First-principles data

## Co3Pt6Cu2Ni [C2/m, #12]
PBEsol results
energy of mixing from CoPt2Cu and CoPt2Ni in the R-3m structure: 6.543 meV/atom
Poisson's ratio (Hill average): 0.309
longitudinal speed of sound in a polycrystal: 4.899 km/s
transverse speed of sound in a polycrystal: 2.573 km/s
elastic Debye temperature: 362.8 K